amorphous InGaZnO4, In atom (bonded to 6 O; 3.08 Å from the defect) at interstitial H (charge -1; as a hydroxyl; nearest metals Ga at 2.3 Å, Ga at 2.5 Å, Zn at 2.8 Å, In at 2.9 Å and In at 3.0 Å) / r2SCAN meta-GGA (remark: such values missed their lab check, which had only other elements; a learned potential made the glass; it may ionize in a larger cell; metals trap two of the electrons, and in HSE06 such forms are almost never as stable as charge +1; includes a lasting rearrangement of the glass) / quadrupole coupling constant C_Q of ¹¹⁵In: -202 MHz / EFG asymmetry parameter η: 0.89